Computed values

Task: estimate the r²SCAN result for ScAuAl2 (Cmcm).
Answer: density 6.90 g/cm³, E_compound − E_competing phases 5 meV atom⁻¹, E_coh 4.33 eV atom⁻¹ and density of states at the Fermi energy 0.32 per eV per atom